compound	symmetry	system	functional	remark	E<sub>rel</sub> (q = -1, from the q = -2 geometry) [eV]	Huang–Rhys factor for lattice relaxation after the charge-state change -2 → -1, evaluated in charge state -1	ħΩ (charge -1, -1/-2 configuration coordinate) [meV]	E<sub>rel</sub> (q = -2, from the q = -1 geometry) [eV]	Huang–Rhys factor for lattice relaxation after the charge-state change -1 → -2, evaluated in charge state -2	ħΩ (charge -2, -1/-2 configuration coordinate) [meV]
4H-SiC	P6<sub>3</sub>mc, No. 186	pair made of H at an interstitial site and vanadium substituting for Si, at the k site of Si, total magnetic moment 1 μ_B for q = -1 and 2 μ_B for q = -2	DFT-r2SCAN	such values missed their lab check	0.31	3.7	76	0.31	3.7	74